Formula & Case & Theory & Remark & Result \\
\hline
Si0.5Ge0.5(100)-(2×1), with one H on each dimer atom & etch step (*Ge)(*GeH)(*Si)SiH + HF(g) → (*Ge)(*GeH)SiHF + *SiH (HF breaking the Si-Si back bond), at the Si that starts bonded to H at 1.49, Si at 2.36, Ge at 2.40 and Ge at 2.45 Å, whose 2.36 Å bond breaks, 1.22 nm² cell & HSE06-D3(BJ)//r2SCAN+rVV10 with a ωB97M-V cluster correction & r2SCAN+rVV10 missed its lab check on barriers; one random arrangement of the alloy & forward barrier from the adsorbed state 1.83 eV; TS energy relative to isolated reactants 1.64 eV; reverse barrier height 2.30 eV; overall activation energy (maximum energy increase from any state to any subsequent state) 1.83 eV \\
amorphous Ta2O5 with 4.7 OH per nm², carrying the product of O-H* + Ru(tmm)(CO)3 → O-Ru(CO)3(tmm·H)* & reaction Ru(CO)3(tmm·H)* + H2 → RuH(CO)3* + tmm·H2, 1.27 nm² cell & rev-vdW-DF2//r2SCAN+rVV10 & not checked against measurements; one patch of a glass that a learned potential made; the slab has a lower form & activation energy E$_{a}$ referenced to the adsorbed state 1.39 eV; E$_{TS}$ relative to the separated reactants 1.12 eV; ΔE, separated reactants → adsorbed products -0.80 eV; ΔE, separated reactants → separated products 0.39 eV; by-product desorption energy 1.19 eV \\
Si(001)-(2×1) with all other surface sites capped by Cl & reaction SiH2I2(g) → SiH2I* + I* (dissociative adsorption) at the two atoms of one dimer (bare Si and bare Si), 2.36 nm² surface cell & rev-vdW-DF2//r2SCAN+rVV10 & r2SCAN+rVV10 missed its lab check on barriers & E$_{a}$ (relative to the adsorbed state) 0.08 eV; E$_{TS}$ relative to separated reactants -0.86 eV; activation energy of the reverse reaction 1.44 eV \\
B/P co-doped amorphous silica (3 B and 2 P per 14 Si, Si$_{28}$B$_{6}$P$_{4}$O$_{75}$ supercell) & reaction P-O + H2O → P-OH + H-O of one molecule with one P-O bond, 3 typical bonds, averaged & r2SCAN on r2SCAN+rVV10 geometries & barely checked against measurements; the glass is a bond-switching model; probably about 0.2 eV too low, to judge by coupled cluster on molecules; the H passes by way of another atom; includes the molecule's move from another atom, where it may react more easily; at some sites a higher saddle may lie on the way & barrier height from the molecule's lowest-energy configuration adjacent to the bond 1.87 eV \\